{"compound": "RuB2", "space_group": "Pmmn", "system": "(100) surface, 8.6 Å film", "method": "PBEsol", "surface energy σ [J/m^2]": 2.89}